PET-OMAD-S (machine-learned potential) run on MgTiIrGa (space group F-43m) finished: formation enthalpy = -0.53 eV/atom
optB88-vdW run on AuCuGaAl (space group Cmme) finished: formation enthalpy = -0.14 eV/atom
r2SCAN+SOC run on Sr2MgAg (space group R3m) finished: formation enthalpy = -0.11 eV/atom
DFT-r2SCAN run on EuMn2P2 (space group P-3m1) (remark: doubtful) finished: formation enthalpy = -0.90 eV/atom
DFT-r2SCAN run on NbNi2In (space group P4/mmm) finished: formation enthalpy = -0.14 eV/atom
DFT-r2SCAN run on Ba2La2Ag2SeS5 (space group Cm) finished: formation enthalpy = -1.90 eV/atom
rSCAN run on YAlH6 (space group R-3m) (remark: doubtful: it includes the strain energy of another functional's geometry) finished: formation enthalpy = -0.22 eV/atom
DFT-PBEsol run on MnPt8 (space group I4/mmm) finished: formation enthalpy = -0.15 eV/atom